When the O vacancy (VO) in cubic yttrium(III) oxide (charge 0, atom: Y with 5 O at 2.22 to 2.35 Å, 2.3 Å from the defect) is calculated with r2SCAN (remark: leaves out electrons in basins with no nucleus), the ground-state partial charge on yttrium from Bader analysis is 1.93 e and the Bader charge difference Δq of Y (defective minus pristine crystal) is -0.27 e.